At the DFT (PBE) level, the (110) face of Ti2AuCu intermetallic in P4mm (4.5 Å film) shows a work function of 4.30 eV.